Calculated properties

## cubic EuPtSi [P213, no. 198]
DFT (r2SCAN) results
electronic density of states near the Fermi level (within about 0.4 eV): 2.217 states/eV per atom
spin polarization P close to the Fermi level: 90.50 %
largest atomic spin magnetic moment: 6.846 μB

## Ir4Al [I4/m], (110) surface, 8.5 Å film
DFT (r2SCAN) results
electron work function: 5.2 eV